Computed values

formula  symmetry  system  theory  result  measured
MgRb2SiTe4  #121  -  r2SCAN meta-GGA  elastic shear modulus 11 GPa; E-modulus 27 GPa  -
C4Nb3Zr  #166  -  time-dependent r²SCAN  TDDFT principal electron energy-loss peak position 23.5 eV  -
Ba3Fe2O9W  #186  -  HSE06, on the structure from r²SCAN+U, of the electrons alone, at long wavelengths  HSE06 refractive index 2.168; Δn (HSE06) 0.005  -
Al5NpRu6  #12  -  r2SCAN meta-GGA  cell volume per atom 14.2 Å³ per atom  -
Fe32O35  #1  -  r²SCAN+U  D_calc 5.55 g/cm³; energy above the convex hull of competing phases 47 meV/atom  -
CuLa2RbS4  #63  temperature: 300  Boltzmann equation in PET-OMat, on a structure that the potential relaxed and DFT didn't  mean lattice thermal conductivity κ_L at 300 K (BTE, machine learning potential) 1.50 W/(m K); κ_ph at 300 K along the most thermally conductive direction, from the BTE using a machine learning potential (MLP) 2.04 W/(m K); smallest principal value of the MLIP-based BTE lattice thermal conductivity tensor at 300 K 1.21 W/(m K); lattice thermal conductivity anisotropy ratio κ_max/κ_min at 300 K (BTE, machine-learned potential) 1.69; average isotopically pure lattice thermal conductivity at 300 K (BTE, machine-learning potential) 1.51 W/(m K); mode-averaged relative phonon linewidth ⟨Γ/ω⟩ (MLFF + BTE, 300 K) 4.50 %  -
Co12Mn5Y2  #166  wavelength: 633, thickness: 10  r2SCAN meta-GGA  CIE 1976 colour parameter b* 1; C* value in CIELAB colour space 1; solar-weighted absorptance of a planar surface 38 %; visible light transmittance of a film 10 nm thick 19 %; spectral width of the hyperbolic region 0.00 eV; polarization-dependent reflectance difference (633 nm) 0 points  -
(041) GeScTe4 surface  #36  -  r²SCAN+rVV10  surface energy per unit area 0.23 J/m^2  -
NiOZr3  #63  -  r²SCAN, with independent particles  film extinction coefficient at 193 nm 2.04; n_film(193 nm) 1.27  -
Li3LaBi2  P-3m1  -  r²SCAN+rVV10  largest principal value of the r2SCAN BTE lattice thermal conductivity tensor at 300 K 4.61 W/(m K)  -
C4Hf3Nb  #221  -  r2SCAN meta-GGA  v_F (rms) 7.95 10⁵ m/s; a-axis plasma frequency 5.14 eV; plasma frequency ω_p along b 5.14 eV; plasma frequency ω_p along c 5.14 eV  -
O6SnSrTe  #149  -  HSE06 hybrid DFT  calculated lowest direct bandgap 4.82 eV; calculated band gap including spin-orbit coupling 4.69 eV; D_calc 5.44 g/cm³; energy above the convex hull of competing phases -35 meV/atom  -
zircon-type O4PSc  -  -  Boltzmann equation in r²SCAN  off-diagonal share of the lattice thermal conductivity at 300 K from r2SCAN Boltzmann transport 3.77 %; highest-to-lowest directional ratio of lattice thermal conductivity κ_l at 300 K obtained by solving the BTE with r2SCAN force constants 1.55; minimum principal component of κ_ph(300 K) from the BTE at the r²SCAN level 14.41 W/(m K); ⟨Γ/ω⟩ (phonon BTE, r2SCAN, 300 K) 1.09 %; average lattice thermal conductivity at 300 K (r2SCAN) 17.0 W/(m K)  -
Cu3VSe4  P-43m  (100) surface  r2SCAN meta-GGA  surface energy per unit area 0.49 J/m^2  -
Ga3RhSc  #62  spin-orbit: if heavy  r²SCAN with the coupling to phonons  r2SCAN electronic specific heat coefficient γ, including any spin-orbit correction 6.11 mJ/(mol K²)  -
C2GeTa4  #63  -  r2SCAN meta-GGA  plasma frequency anisotropy ω_p,mid/ω_p,max along the principal axes 0.87; solar-weighted absorptance of a planar surface 41 %; visible light transmittance of a film 10 nm thick 19 %; −Re(ε)/Im(ε) at a wavelength of 633 nm 0.00; reflectance at 633 nm 56 %; polarization-dependent reflectance difference (633 nm) 7 points  -
normal spinel Al2MgO4  -  gap: G0W0  MPB, on r²SCAN with the gap of G₀W₀@r²SCAN  short-wavelength limit of anomalous group-velocity dispersion in a waveguide 533 nm  -
SSb2Te2  #166  -  G₀W₀@HSE06 with spin-orbit coupling  E_inv (G0W0, negative for inverted bands) 0.31 eV; energy margin of the class assignment at the G0W0 level 0.31 eV  -
(20-3) Ag3Cl7Pb2 surface  #8  -  r²SCAN+rVV10  surface energy per unit area 0.43 J/m^2  -
KLuTe3Zn  #63  -  derived from AMSET without the carriers' screening of phonons (r²SCAN's bands fitted to HSE06's, with spin-orbit coupling), and from the phonons' Boltzmann equation (r²SCAN+rVV10)  peak p-type ZT at 600 K with the lattice thermal conductivity scaled from 300 K 0.314  -
GeNi3S  #26  -  DFT (PBEsol)  elastic shear modulus 40 GPa; E-modulus 110 GPa  -
B31 RhSi  -  -  r2SCAN meta-GGA  r2SCAN resistivity of a square wire of width 8 nm at 300 K, including any spin-orbit correction 34.9 μΩ·cm; Drude scattering time τ at 300 K 14.9 fs; r2SCAN Ziman electron-phonon resistivity at 77 K, SOC-corrected where applicable 8.57 μΩ·cm; r2SCAN plasma frequency 2.55 eV; (1/ρ)(dρ/dT) of the phonon-limited resistivity at 300 K in r2SCAN with any SOC correction 0.367 % per K; resistivity anisotropy ρ_max/ρ_min (r2SCAN, with any spin-orbit correction) 9.99  RhSi (phase not stated): plasma energy 1.39 eV (unscreened, free-carrier (Drude) response, optical conductivity)
BK2LiO3  #5  -  HSE06 hybrid DFT  calculated band gap E_g 5.52 eV  -
GdLiO2  #62  -  r2SCAN meta-GGA  elastic shear modulus 57 GPa; E-modulus 147 GPa  -